amorphous As37Sb23S40
functional: r²SCAN with HSE06's shift
remark: a learned potential made the glass
n at 1550 nm: 3.231